DFT results

HISS predicts that N on Si's site with added H near the interface of nitrided SiO2 on Si(001) (at a depth of 7.6 Å in the Si from interface 1) (remark: one site in one model; one charge is only metastable; the passivant doesn't stay bonded at the defect; the same calculation in HSE06 missed its lab check) has an ε(+1/0) − E_VBM, Si of -0.22 eV.